DFT results

With DFT-PBEsol, we obtain for tetragonal Sr$_2$ZrRuO$_6$ [I4/m] a density of states within about 0.2 eV of the Fermi energy of 0.268 states/eV per atom, a spin polarization near E$_F$ of -96.20 % and a largest atomic spin magnetic moment of 1.063 μ_B.

With DFT-r2SCAN, we obtain for TaTi3Si4 [Pmmm] (+0.8% biaxial strain in the (001) plane) a density of states within about 0.2 eV of the Fermi energy of 0.568 states/eV per atom, a strain energy per atom of 0.879 meV per atom and an average in-plane normal stress (+ tensile, − compressive) of 1.381 GPa.